Calculated properties

compound & symmetry & system & functional & remark & result \\
\hline
a-InGaO (In:Ga = 2:1) & - & Ga atom (bonded to 5 O; 3.02 Å from the defect) at an O vacancy holding two H (charge 0; as two H on metals; the missing O was bonded to 1 In and 2 Ga; nearest metals Ga at 1.9 Å, Ga at 2.0 Å, In at 2.5 Å, In at 3.1 Å and In at 3.3 Å) & HSE06 on r2SCAN geometries & such values missed their lab check; a learned potential made the glass; the sign means little, as η is near 1 & quadrupole coupling C_Q of ⁷¹Ga 15.0 MHz \\
molybdenum monocarbide & P$\bar{6}$m2 & calcium diffusion via vacancies, on Mo's site, paired with a vacancy of Mo & PBEsol on r2SCAN geometries & not checked against measurements; activation energies built on it missed their lab check & migration barrier (within the (001) plane) 4.36 eV; upper bound on the migration barrier (in all three dimensions) 4.43 eV; top of the highest hop in which the guest moves (above the lowest guest-vacancy pair) 1.52 eV \\
Ti–CH$_3$CH(CH$_3$)O bond scission in surface-bound Ti(CH$_3$CH(CH$_3$)O)4, yielding Ti(CH$_3$CH(CH$_3$)O)3* and CH$_3$CH(CH$_3$)O*, on the Si-terminated (111) facet of C54-phase TiSi$_2$ with 13.2 coadsorbed H atoms per nm² & - & 1.82 nm² cell & harmonic transition-state theory on RPBE//rev-vdW-DF2 & the surface itself rearranges; the layer has a lower arrangement that the search missed; the saddle has no imaginary mode on a rigid slab; the search may have missed a lower arrangement of the layer; may include a further rebuilding of the surface; may be too fast, as any rise to the separated fragments isn't counted; the reactant is unbound in this method, so this means little & log10 of the forward rate constant in s⁻¹ (200 °C) -0.1; log10 of the forward rate constant in s⁻¹ (300 °C) 2.3; log10 of the forward rate constant in s⁻¹ (400 °C) 3.9 \\
hydroxylated anatase TiO2(001), with 4.7 terminal OH per nm² & - & intact adsorbed MoO2Cl2, coverage 0.78 per nm² & r2SCAN on r2SCAN+rVV10 geometries & the real surface's full reconstruction is left out & shift of the vacuum level by the adsorbate (relative to the adsorbate-free surface) -0.04 eV \\
In-Ga-Zn oxide (amorphous, 1:1:4 metal atomic ratio) & - & Zn atom (with a share of the trapped electrons; neighbours O at 2.03, 2.03 and 2.04 Å; nearest metal Zn at 2.67 Å; 1.66 Å from the defect) at an O vacancy with one H 3.4 Å away (charge -1; as H on metal; the missing O was bonded to 1 Ga and 2 Zn; the metals nearest to the vacant site are Zn at 1.6 Å, Zn at 1.7 Å, Zn at 2.1 Å, Zn at 2.2 Å and Zn at 3.3 Å) & LAK ΔSCF on r2SCAN geometries & not checked against measurements; a learned potential made the glass; it may ionize in a larger cell; metals trap two of the electrons, and in HSE06 such forms are almost never as stable as charge +1; includes a lasting rearrangement of the glass; without the cell's charged background, about 0.2 eV higher per unit of positive charge & core-level Zn 2p binding-energy shift (relative to its element's mean in the defect-free film) -0.03 eV \\
α-cristobalite SiO2(101) with 4.9 Cl per nm² & - & recoil ejection of Si from the surface, kick along the outward normal to the Si atom, which has 4 Si-O bonds to the surface and lies 3.37 Å below the highest atom, 1.63 nm² cell at 0 K, one trajectory after a recoil of 28.59 eV, the departing fragment being the kicked atoms with any ligands that hung on them, less any that have broken away & r2SCAN molecular dynamics & - & force pulling the departing fragment back (at 40.45 fs) 2.03 eV/Å; force pulling the departing fragment back (at 49.3 fs) 1.46 eV/Å; force pulling the departing fragment back (at 61.23 fs) 2.31 eV/Å; force pulling the departing fragment back (at 76.14 fs) 2.45 eV/Å; force pulling the departing fragment back (at 101 fs) 0.55 eV/Å; force pulling the departing fragment back (at 132.15 fs) -2.00 eV/Å \\
the reaction Ru(acac)3(g) + 27/10 SiH4(g) → Ru(s) + 27/10 SiH3OC(CH3)(CHC(CH3)(O))(g) + 3/10 CO2(g) + 6/5 CH4(g) & - & acac: acetylacetonate & rev-vdW-DF2 & this method missed its lab check, putting depositions too far uphill & electronic reaction energy -2.57 eV; reaction free energy with each gas at 1 bar (200 °C) -3.00 eV; reaction free energy with each gas at 1 bar (300 °C) -3.13 eV; reaction free energy with each gas at 1 bar (400 °C) -3.25 eV \\
In-Ga-Zn oxide (amorphous, 2:1:3 metal atomic ratio) & - & In atom (bonded to 5 O at 2.02 to 2.24 Å), defect-free, quenched sample 7 & LAK on r2SCAN geometries & such values missed their lab check, which had only other elements; a learned potential made the glass; the sign means little, as η is near 1 & quadrupole coupling C_Q of ¹¹⁵In -235 MHz \\
In-Ga-Zn oxide (amorphous, 3:1:1 metal atomic ratio) & - & O atom (bonded to 2 In and 2 Zn; 3.52 Å from the defect) at an O vacancy (charge +2; the missing O was bonded to 2 In and 2 Zn; nearest metals Zn at 2.1 Å, In at 2.2 Å, In at 2.4 Å, Zn at 3.1 Å and In at 3.8 Å) & LAK on r2SCAN geometries & such values missed their lab check; a learned potential made the glass & quadrupole coupling C_Q of ¹⁷O 3.97 MHz \\
wurtzite ZnO containing 4.17 at.% manganese relative to total cations & - & stress-free, one quasi-random Zn46Mn2O48 cell & r2SCAN+rVV10 & - & effective coordination number of Zn 4.0; mean bond length of Zn 1.967 Å; effective coordination number of Mn 4.0; mean bond length of Mn 2.029 Å; effective coordination number of O 4.0; mean bond length of O 1.969 Å \\
t-Hf$_{0.5}$Zr$_{0.5}$O$_2$ (space group P42/nmc) co-doped with 6.25% La and 3.12% Ce on cation sites plus 1.56% compensating V_O per O site & - & stress-free, one quasi-random Zr15Hf14La2CeO63 cell & r²SCAN & the same calculation in r2SCAN+rVV10 missed its lab check & energy relative to the polar Pca21 phase 18.9 meV per formula unit \\
gas-phase abstraction Ir(acac)(cod) + CH3 → Ir(CH3C(O)CHC(CH2)O)(cod) + CH4 & - & acac: acetylacetonate, cod: 1,5-cyclooctadiene & transition-state theory with Eckart tunneling on PBE0-D3(BJ)//ωB97X-D3(BJ) & not checked against measurements & log10 of the rate constant in cm³ molecule⁻¹ s⁻¹ (100 °C, high-pressure limit) -15.5; log10 of the rate constant in cm³ molecule⁻¹ s⁻¹ (200 °C, high-pressure limit) -15.1; log10 of the rate constant in cm³ molecule⁻¹ s⁻¹ (300 °C, high-pressure limit) -14.7; log10 of the rate constant in cm³ molecule⁻¹ s⁻¹ (400 °C, high-pressure limit) -14.4 \\
zinc sulfide & F$\bar{4}$3m & Mg_Zn at the S core of the 30° Shockley partial dislocation, Burgers vector 1/6⟨112⟩, line along ⟨110⟩, glide plane (111), core structure: glide set, unreconstructed, one defect per 15.2 Å of line & r²SCAN & this method missed its lab check in Si & binding energy to the dislocation (positive if they attract, Fermi level 0.99 eV above the valence band) 0.19 eV; binding energy to the dislocation (positive if they attract, Fermi level 2.47 eV above the valence band) 0.19 eV \\
shorted capacitor of tetragonal (P4mm) PbZr0.5Ti0.5O3 (001) between Ru(0001) electrodes & - & 11 cation planes thick, ending in PbO, ordered alloy, hcp Ru strained to fit the film, single domain & r2SCAN+rVV10 & not checked against measurements & lower principal strain of the electrode to fit the film (positive if tensile) -1.5 %; higher principal strain of the electrode to fit the film (positive if tensile) 2.4 % \\
V_O defect in the interface region of Si$_4$O$_5$N$_2$ on Si(001) & - & 0.3 Å into the amorphous Si4O5N2 from interface 1, total charge 0, reaction: Si-Si + H2S → Si-SH + H-Si & r²SCAN & one path at one site in one model; not checked against measurements & energy of the initial state relative to the neutral site alone and H2S in the gas -0.06 eV; energy of the transition state relative to the neutral site alone and H2S in the gas 2.10 eV; energy of the final state relative to the neutral site alone and H2S in the gas -0.12 eV \\
diamond-cubic germanium & - & nearest-neighbor V$_\text{Ge}$–C$_\text{Ge}$ pair, at the measured lattice, charge -2, spin 1, about Cs symmetry, nucleus: C with 3 Ge at 1.99 to 2.00 Å, part of the defect and with the most spin & HSE06 & - & isotropic ¹³C hyperfine coupling a 49.3 MHz; axial ¹³C hyperfine coupling b (A∥ = a + 2b) 26.4 MHz; net spin on the atom (in its Voronoi cell) 0.619 electrons; net s spin on the atom (in its PAW sphere) 0.024 electrons; net p spin on the atom (in its PAW sphere) 0.307 electrons \\
gas-phase conversion of ReF$_6$ to ReClF$_5$ via protonolysis by HCl with release of HF & - & - & transition-state theory with Eckart tunneling on PW6B95-D3(BJ)//ωB97X-D3(BJ) & the same calculation in ωB97M-V missed its lab check on rates; strong spin-orbit coupling is left out & log10 of the rate constant in cm³ molecule⁻¹ s⁻¹ (100 °C, high-pressure limit) -26.7; log10 of the rate constant in cm³ molecule⁻¹ s⁻¹ (200 °C, high-pressure limit) -23.8; log10 of the rate constant in cm³ molecule⁻¹ s⁻¹ (300 °C, high-pressure limit) -22.0; log10 of the rate constant in cm³ molecule⁻¹ s⁻¹ (400 °C, high-pressure limit) -20.6 \\
Y$_2$Si$_2$O$_7$ glass & - & one Kr atom, at one cell's lowest site, centred 2 Å from the nearest atom of the undisturbed glass, closest contact Kr to O 2.89 Å & PBE0-D3(BJ) on r2SCAN+rVV10 geometries & not checked against measurements; a learned potential made the glass; bonds of the glass change & solution energy (from the free gas, negative if bound) 1.20 eV \\
Tm-doped polar orthorhombic HfO$_2$ (Pca2₁) with Tm on 6.25% of cation sites and charge-compensating vacancies on 1.56% of O sites & - & stress-free, one quasi-random Hf30Tm2O63 cell, uniform polarization reversal with the polar and spacer layers swapping roles & r²SCAN & the same calculation in r2SCAN+rVV10 missed its lab check; another path to the same state is lower; real films switch at far lower fields & intrinsic coercive field from the path's steepest slope (forward) 14.1 MV/cm; intrinsic coercive field from the path's steepest slope (backward) 12.2 MV/cm \\
Al-doped polar orthorhombic HfO$_2$ (Pca2₁) with Al on 12.5% of cation sites and charge-compensating vacancies on 3.12% of O sites & - & (111) film at -2% biaxial strain, one quasi-random Hf28Al4O62 cell & r2SCAN+rVV10 & a more distorted form of the stress-free polar phase is lower & mean bond length of Al 1.880 Å; mean bond length of Hf 2.103 Å \\
clean (10$\bar{1}$0) facet of AlN & - & ordered monolayer of the carboxylic acid C12H24O3 (R-COOH → RCOO* + H*, R = 11-hydroxyundecyl, H* on a surface anion), 4.32 molecules per nm², 2 per cell & r2SCAN+rVV10 on rev-vdW-DF2 geometries & not checked against measurements & reaction energy per molecule (from the uncoated surface and the gas, negative if favourable) -5.24 eV \\
elementary step CNH* → NH* + C* on the Al/Cu-terminated (101) surface of θ-CuAl$_2$ & - & - & RPBE//rev-vdW-DF2 & - & activation barrier from the adsorbed reactant 0.92 eV \\
gas-phase ligand transfer Sb(N(CH$_3$)$_2$)3 + SiH$_2$Cl$_2$ -> Sb(N(CH$_3$)$_2$)2Cl + SiH$_2$ClN(CH$_3$)$_2$ & - & - & transition-state theory with Eckart tunneling on r2SCAN-D4//ωB97X-D3(BJ) & not checked against measurements; part of the path wasn't followed, so the barrier may be higher; a lower saddle may exist; overstated, as the saddle lies below the reactants & log10 of the rate constant in cm³ molecule⁻¹ s⁻¹ (100 °C, high-pressure limit) -18.3; log10 of the rate constant in cm³ molecule⁻¹ s⁻¹ (200 °C, high-pressure limit) -17.9; log10 of the rate constant in cm³ molecule⁻¹ s⁻¹ (300 °C, high-pressure limit) -17.6; log10 of the rate constant in cm³ molecule⁻¹ s⁻¹ (400 °C, high-pressure limit) -17.4 \\
gaseous ScCp2(SH) & - & name: bis(cyclopentadienyl)(sulfanyl)scandium & binary-encounter-Bethe (BEB) theory on Hartree-Fock orbitals with an ωB97M-V threshold & not checked against measurements & total electron-impact ionization cross section at 10 eV 0.832 Å²; total electron-impact ionization cross section at 12 eV 3.00 Å²; total electron-impact ionization cross section at 15 eV 6.04 Å²; total electron-impact ionization cross section at 20 eV 12.0 Å²; total electron-impact ionization cross section at 30 eV 20.6 Å²; total electron-impact ionization cross section at 50 eV 27.4 Å² \\
a-Si$_3$N$_4$ whose surface holds 4.3 F and 4.3 NH per nm² & - & C atom (in C2H3O2; bonded to 3 H and C) of reacted acetic acid (split into C2H3O2 (on Si) and H (on N)), coverage 0.86 per nm² & HSE06 ΔSCF on r2SCAN+rVV10 geometries & not checked against measurements; one small patch, and a learned potential made the glass; the surface is metastable, as it has a lower form; other products may be lower & core-level C 1s binding-energy shift (relative to C bonded to 3 H and C in gaseous AcOH) -0.89 eV \\
C on Si's site with added H near the interface of SiO2 on the polar faces of 4H-SiC & - & 3.8 Å into the 4H-SiC from interface 2, the C face, (000-1), of 4H-SiC against SiO2 & HSE06 & one site in one model; shallow levels aren't counted; the passivant doesn't stay bonded at the defect & stable charge with the Fermi level at the VBM of 4H-SiC 1 e; stable charge with the Fermi level at the CBM of 4H-SiC -1 e \\
adsorbate-free cubic-phase TaN(100) with structural distortion & - & intact adsorbed acetone, coverage 0.65 per nm² & r2SCAN on r2SCAN+rVV10 geometries & the thin slab distorts; the surface is metastable, as it has a lower form & work function with the adsorbate 3.49 eV \\
InGaZnO4 (R3m) with Hf on 4% of the Zn sites (4.9×10²⁰ cm⁻³) & - & crystal with Ga and Zn in separate layers, periodic array of neutral dopants, at the undoped r2SCAN lattice, no spin-orbit coupling & r²SCAN & the same calculation in HSE06 missed its lab check & theoretical change in the band gap on doping (between the host-like band edges) -0.007 eV \\
Ag at the Mo/SiO$_2$ coincidence phase boundary, (110) plane of Mo against the O-terminated (0001) plane of α-quartz SiO$_2$ & - & substituting on the most open Mo site, one solute atom per 1.19 nm², matched at 17:6 surface cells, rotated by 4.7°, SiO2 strained by -0.9% and -4.3% & r²SCAN & not checked against measurements; an idealized interface, with no sites tried inside the SiO2; the partner has distorted & segregation energy from a substitutional site in bulk Mo (negative if bound) -0.37 eV \\
N$_2$O* → N$_2$* + O* on Ir(111) precovered with 9.7 O/nm² & - & 1.03 nm² cell & r2SCAN+rVV10//rev-vdW-DF2 & the same calculation in rev-vdW-DF2 missed its lab check on clean surfaces' barriers; the layer rearranges into a higher form than its reference, and a lower one may exist; the search may have missed a lower arrangement of the layer; it binds differently on the clean surface & energy of the transition state less that on the clean surface, both relative to the gas 1.05 eV \\
a-InZnO (In:Zn = 1:3) & - & Zn atom (bonded to 4 O; 1.80 Å from the defect) at an O vacancy (charge +2; the missing O was bonded to 4 Zn; nearest metals Zn at 1.8 Å, Zn at 1.9 Å, Zn at 2.0 Å, Zn at 2.1 Å and Zn at 3.0 Å) & HSE06 on r2SCAN geometries & such values missed their lab check; a learned potential made the glass; the sign means little, as η is near 1 & quadrupole coupling C_Q of ⁶⁷Zn 7.3 MHz \\
antipolar orthorhombic (Pbca) ZrO2 with Er on 6.25% of the cation sites and compensating vacancies on 1.56% of the O sites & - & clamped to the polar phase's (111) plane at +2% biaxial strain, in its own lowest orientation, one quasi-random Zr30Er2O63 cell & HSE06 on r2SCAN+rVV10 geometries & not checked against measurements & energy relative to the polar Pca21 film 3.4 meV per formula unit \\